{"formula": "(112̄0) LiInSi surface", "sg": "No. 186", "xc": "r2SCAN+rVV10", "γ_surf [J m-2]": 0.90}